First-principles data

Task: estimate the PW6B95-D3(BJ)//ωB97X-D3(BJ) result for Al(N(CH₃)₂)3(g) + PH₃(g) → Al(N(CH₃)₂)2(PH₂)(g) + HN(CH₃)₂(g) (remark: the same calculation in ωB97M-V missed its lab check on activation energies).
Answer: activation enthalpy at 298 K (from separated reactants, singlet path) 59.5 kJ/mol

Q: What does PW6B95-D3(BJ)//ωB97X-D3(BJ) give for the gas-phase silylation Ti(CH3)2Cp2 + SiH4 → Ti(SiH3)(CH3)2Cp + CpH (remark: not checked against measurements; part of the path wasn't followed, so the barrier may be higher)?
A: The activation enthalpy at 298 K (from separated reactants, singlet path) is 189.9 kJ/mol.

Q: What does ωB97M-V//ωB97X-D3(BJ) give for the gas-phase oxidative addition PtCl2(CO) + Cl2 → PtCl4(CO) (remark: this method missed its lab check on activation energies; spin-contaminated)?
A: The activation enthalpy at 298 K (from separated reactants, singlet path) is 35.0 kJ/mol.

Q: What does PBE0-D3(BJ)//ωB97X-D3(BJ) give for the gas-phase ligand exchange Ir(CH2CHCH2)(CO)3 + SiH3N(CH3)2 → Ir(N(CH3)2)(CO)3 + SiH3CH2CHCH2 (remark: not checked against measurements; a far lower saddle may exist)?
A: The activation enthalpy at 298 K (from separated reactants, singlet path) is 109.1 kJ/mol.

Q: What does PBE0-D3(BJ)//ωB97X-D3(BJ) give for the reaction of ReCl₅ with SiH₄ to form Re(SiH₃)Cl₄ and HCl in the gas phase (remark: not checked against measurements; strong spin-orbit coupling is left out)?
A: The activation enthalpy at 298 K (from separated reactants, triplet path) is 79.7 kJ/mol.

Q: What does ωB97M-V//ωB97X-D3(BJ) give for the gas-phase protolysis Ru(EtCp)(dmpd) + HCOOH → Ru(HCOO)(dmpd) + EtCpH (EtCpH: 1-ethylcyclopentadiene, dmpd: 2,4-dimethylpentadienyl) (remark: this method missed its lab check on activation energies)?
A: The activation enthalpy at 298 K (from separated reactants, singlet path) is 159.1 kJ/mol.

Q: What does ωB97M-V//ωB97X-D3(BJ) give for the gas-phase reaction between Sn(CH₃)₄ and CH₃ yielding Sn(CH₂)(CH₃)₃ and CH₄ by abstraction (remark: this method missed its lab check on activation energies)?
A: The activation enthalpy at 298 K (from separated reactants, doublet path) is 53.9 kJ/mol.

Q: What does PBE0-D3(BJ)//ωB97X-D3(BJ) give for the protolysis reaction VCl₄(g) + HN(CH₃)₂(g) → V(N(CH₃)₂)Cl₃(g) + HCl(g) (remark: the same calculation in ωB97M-V missed its lab check on activation energies)?
A: The activation enthalpy at 298 K (from separated reactants, doublet path) is 11.9 kJ/mol.